Calculated properties

When $\mathrm{Te_{S}}^{×}$ in a sheet of In$_{3}$Ga$_{3}$STe$_{5}$ (supercell size: 60 atoms) is calculated with HSE06 (remark: doubtful), the E$_{vac}$ − E$_{VBM}$ is 5.6 eV.

We ran PBEsol+D3(BJ) on the (010) surface of Ga6PAs5 [Cm] (6.0 Å film) and found that its E$_{vac}$ − E$_{VBM}$ is 5.2 eV.

When the (010) surface of CdHg$_{2}$Se$_{3}$ [Cc] (slab thickness = 19.5 Å) is calculated with PBEsol, the E$_{vac}$ − E$_{VBM}$ is 5.3 eV.

When a 2D slab of WSTe [Pm] (2-layer slab) is calculated with rVV10, the E$_{vac}$ − E$_{VBM}$ is 4.9 eV.

We ran PBEsol+D3(BJ) on the (10$\bar{1}$0) surface of Cs$_{3}$F$_{2}$Cl [P$\bar{3}$m1] (slab thickness = 11.4 Å) and found that its E$_{vac}$ − E$_{VBM}$ is 5.0 eV.

When the (100) surface of VAlO3 [P21/m] (14.7 Å film) is calculated with HISS (remark: not the ground state), the E$_{vac}$ − E$_{VBM}$ is 7.2 eV.

We ran HISS on the (100) surface of GaAl$_{2}$As$_{3}$ [Pmn2$_{1}$] (slab thickness = 6.0 Å) and found that its E$_{vac}$ − E$_{VBM}$ is 6.0 eV.

When the (11$\bar{2}$0) surface of potassium hexahydridosilicate [P$\bar{3}$m1] (slab thickness = 5.3 Å) is calculated with r²SCAN, the E$_{vac}$ − E$_{VBM}$ is 3.6 eV.

We ran HSEsol on a 2D slab of 1T-palladium diselenide (1 monolayer) and found that its E$_{vac}$ − E$_{VBM}$ is 5.8 eV.

We ran r²SCAN on the (100) surface of Cs$_{2}$CuAuCl$_{2}$Br$_{4}$ [I4/mmm] (slab thickness = 14.9 Å) and found that its E$_{vac}$ − E$_{VBM}$ is 6.0 eV.

We ran r²SCAN+D3(BJ) on a 2D slab of ordered W$_{0.4}$Mo$_{0.6}$S$_{0.4}$Se$_{1.6}$ [Cm] (1 monolayer) and found that its E$_{vac}$ − E$_{VBM}$ is 5.5 eV.

When a sheet of CdI2 [P-3m1] (1 layer) is calculated with LDA, the E$_{vac}$ − E$_{VBM}$ is 6.4 eV.

When the (100) surface of Li2CdSiS4 [I-4] (5.6 Å film) is calculated with HSE06, the E$_{vac}$ − E$_{VBM}$ is 6.2 eV.

When a 2D slab of orthorhombic silicon diarsenide (2-layer slab) is calculated with HSE06+D3, the E$_{vac}$ − E$_{VBM}$ is 5.6 eV.

We ran r²SCAN on a (10$\bar{1}$0)-oriented film of barium oxide (ca. 8 Å thick) and found that its E$_{vac}$ − E$_{VBM}$ is 2.9 eV.

When the (110) surface of K$_{3}$NbSe$_{2}$Te$_{2}$ [Fmm2] (slab thickness = 20.2 Å) is calculated with HISS, the E$_{vac}$ − E$_{VBM}$ is 5.9 eV.

We ran HSE06 on a (110)-oriented film of PbSbO$_{2}$I (thickness t ≈ 11 Å (ordered-cell indices), Br substitution at the outermost I sites) and found that its E$_{vac}$ − E$_{VBM}$ is 6.4 eV.

When the (100) surface of LaY$_{4}$As$_{5}$ [C2/m] (slab thickness = 11.9 Å) is calculated with BLYP, the E$_{vac}$ − E$_{VBM}$ is 3.4 eV.

We ran LDA on the (010) surface of GeSiN$_{2}$O [Cc] (slab thickness = 5.6 Å) and found that its E$_{vac}$ − E$_{VBM}$ is 6.6 eV.

When the (001) surface of BaTiO3 [C2/m] (12.1 Å film) is calculated with HSE06, the E$_{vac}$ − E$_{VBM}$ is 7.0 eV.

When the (11$\bar{2}$0) surface of ordered LiBa$_{0.5}$Sr$_{0.5}$Bi [P$\bar{3}$m1] (slab thickness = 7.4 Å) is calculated with PBEsol, the E$_{vac}$ − E$_{VBM}$ is 3.5 eV.

We ran r²SCAN+SOC on the (100) surface of BaLaS2F [P4/nmm] (8.3 Å film) and found that its E$_{vac}$ − E$_{VBM}$ is 5.2 eV.

When the (010) surface of ordered PbS$_{0.75}$Se$_{0.25}$ [P2$_{1}$/m] (slab thickness = 8.4 Å) is calculated with r²SCAN, the E$_{vac}$ − E$_{VBM}$ is 4.8 eV.

When a (100)-oriented film of TlHBr$_{2}$ (thickness t ≈ 7 Å (ordered-cell indices), I substitution at the outermost Br sites) is calculated with HSE06, the E$_{vac}$ − E$_{VBM}$ is 6.3 eV.